DFT results

## GaAs(110) slab, initially bare, with O surface coverage of 17.7 atoms per square nanometre, 1.35 nm² slab cell
r2SCAN+rVV10 results
remark: a rebuilt layer, which a real surface needn't reach; from a provisional projection
mean O-As ICOHP (added O bonded to 1 As and 1 Ga, with at least one of those over 0.6 Å above it): -8.00 eV
mean O-As bond order ICOBI (added O bonded to 1 As and 1 Ga, with at least one of those over 0.6 Å above it): 0.94
mean O-Ga ICOHP (added O bonded to 1 As and 1 Ga, with at least one of those over 0.6 Å above it): -6.33 eV
mean O-Ga bond order ICOBI (added O bonded to 1 As and 1 Ga, with at least one of those over 0.6 Å above it): 0.66